Simulation summary

amorphous HfO₂ with 6.7 OH/nm², tetrakis(dimethylamido)hafnium adsorbed on a full inhibitor layer of FC6H4NH2 (bound by FC6H4NH2 + OH* → C6H5NF* + H2O; 3.3 per nm²), less one molecule per cell,, A = 1.19 nm² per cell by r2SCAN+rVV10 (remark: one patch of a glass that a learned potential made) → closest approach of the molecule's H to any surface Hf atom 2.82 angstrom, precursor Hf height above the top non-hydrogen atom of the undisturbed layer -1.1 angstrom, net Bader charge of the adsorbed molecule 0.02 e